Calculated properties

PBEsol+DMFT run on TaMo2CrN2 [P4mm] finished: long-time d-shell moment in the paramagnet (maximum over sites) = 2.338 μ_B, instantaneous d-shell moment (maximum over sites) = 2.830 μ_B
mTASK run on tetragonal Cs3Ag2Cl3IBr [I-4m2, No. 119] finished: directional harmonic mean hole mass ⟨1/m_h*⟩⁻¹ = 0.866 m_e
r²SCAN+SOC run on hexagonal YCu3Al2 [P6/mmm, No. 191] finished: near-Fermi-level density of states (DOS, window half-width ≈ 0.4 eV) = 0.404 states/eV per atom
TASK run on rhombohedral Ga7P3As4 [R3, No. 146], Hg substituting for Ga (HgGa) (site 3 of 3), 1 out of 14 finished: computed largest E_g near the Fermi energy = 1.831 eV, computed energy gap between occupied and unoccupied states = 0.000 eV
r²SCAN+rVV10 run on CoTeMoO6, isolated sheet finished: electron affinity (EA) = 4.84 eV
SCAN+rVV10 run on 6R-TaSe2 [R3m] finished: near-Fermi-level density of states (DOS, window half-width ≈ 0.4 eV) = 0.531 states/eV per atom
HSE06 hybrid DFT run on In6AlPSb6 [P1], Pb substituting for In (site 3 of 3), 1 in 12 finished: computed largest E_g near the Fermi energy = 0.238 eV, computed energy gap between occupied and unoccupied states = 0.000 eV
M05 run on tetragonal Cs2SrMgBi2 [P-4m2, No. 115] finished: computed largest E_g near the Fermi energy = 1.596 eV, computed energy gap between occupied and unoccupied states = 1.596 eV
r2SCAN meta-GGA run on LiNi2Si [Fm-3m], (110) surface, 3.9 Å film finished: WF = 3.82 eV
rVV10 run on hexagonal ZrCoZn [P-62m, No. 189], (10-10)-oriented surface, thickness t = 11.7 Å finished: near-Fermi-level density of states (DOS, window half-width ≈ 0.2 eV) = 0.818 states/eV per atom
r²SCAN+D3(BJ) run on SnGe [P63/mmc], (0001) surface, 14.1 Å film, hydrogen-capped finished: electron affinity (EA) = 4.34 eV
PET-MAD-S 1.6 (machine-learned potential) run on beta-Nb2C [P-31m, No. 162], Cd substituting for Nb (CdNb), 1 out of 18 finished: substitutional energy = 2.95 eV
MACE-MPA-0 (machine-learned potential) run on monoclinic Fe10Si [C2/m, No. 12] finished: ΔE_f = -0.10 eV/atom
PBEsol+SOC run on trigonal UCu2P2 [P-3m1, No. 164], (11-20)-oriented surface, thickness t = 5.8 Å finished: magnetization M = 0.35 Bohr magnetons per atom
r2SCAN meta-GGA run on tetragonal VPdAu [I4mm, No. 107], (110)-oriented surface, thickness t = 3.9 Å (remark: doubtful) finished: magnetization M = 0.96 Bohr magnetons per atom
optB88-vdW run on orthorhombic Ni5Al3 [Cmmm, No. 65] finished: near-Fermi-level density of states (DOS, window half-width ≈ 0.4 eV) = 0.448 states/eV per atom
DFT (PBEsol) run on A15 Mo, (001)-oriented surface, thickness t = 5.6 Å finished: near-Fermi-level density of states (DOS, window half-width ≈ 0.2 eV) = 1.394 states/eV per atom
rVV10 run on tetragonal Np2Ni2In [P4/mbm, No. 127], (100)-oriented surface, thickness t = 10.5 Å (remark: not the ground state) finished: WF = 3.45 eV
vdW-DF2 run on trigonal V2SnO6 [P-31m, No. 162], neutral native Sn interstitial (Sn_{i}), 27-atom simulation cell finished: near-Fermi-level density of states (DOS, window half-width ≈ 0.4 eV) = 0.507 states/eV per atom, spin polarisation of the electronic states near the Fermi level = 34.65 %, total magnetic moment per cell = 5.621 μ_B, largest atomic spin magnetic moment = 0.891 μ_B
r2SCAN meta-GGA run on triclinic CsSnTe2S [P-1, No. 2] finished: ΔE_f = -0.72 eV/atom
HSE06 hybrid DFT run on Ag4TeSeS4 [Cm] finished: near-Fermi-level density of states (DOS, window half-width ≈ 0.4 eV) = 0.383 states/eV per atom
DFT (PBEsol) run on Al3B2As5 [Imm2], (100) surface, 5.6 Å film finished: WF = 5.21 eV
DFT (PBEsol) run on BaTiF5 [C2/c], neutral H interstitial, 42-atom cell finished: computed largest E_g near the Fermi energy = 2.363 eV, computed energy gap between occupied and unoccupied states = 0.000 eV
DFT (PBEsol) run on tetragonal Nb5MoSn2 [P-4m2, No. 115] finished: volume = 17.8 Å3/atom
HISS run on orthorhombic Co2Ge [Pnma, No. 62] finished: magnetization M = 0.97 Bohr magnetons per atom
r²SCAN+SOC run on Sr2Au [Pnnm], neutral Sr interstitial, 24-atom cell, Au-rich (remark: doubtful: it includes the strain energy of another functional's geometry) finished: formation energy = 1.68 eV
r²SCAN+SOC run on hexagonal Zr5In3 [P6_3/mcm, No. 193], neutral In on the Zr site (InZr) (8-fold site), Zr-rich limit, 32-atom supercell finished: formation energy = 1.54 eV
r2SCAN meta-GGA run on monoclinic Sc5SnTe5 [C2/m, No. 12], (100)-oriented surface, thickness t = 18.4 Å finished: mean NN distance = 2.874 Å, geometric slab thickness excluding atomic radii = 17.03 Å, minimum interatomic distance = 2.770 Å
DFT-LDA run on orthorhombic PtAuAg2 [Pmm2, No. 25] finished: near-Fermi-level density of states (DOS, window half-width ≈ 0.4 eV) = 0.392 states/eV per atom
r2SCAN meta-GGA run on tetragonal Zr4TaN4 [I4/m, No. 87] finished: near-Fermi-level density of states (DOS, window half-width ≈ 0.4 eV) = 0.301 states/eV per atom
MACE-MPA-0 (machine-learned potential) run on monoclinic Ti12Fe3Co [C2/m, No. 12] finished: ΔE_f = -0.19 eV/atom
r2SCAN meta-GGA run on rhombohedral ordered Zr0.5Ti0.5C [R-3m, No. 166] finished: volume = 11.6 Å3/atom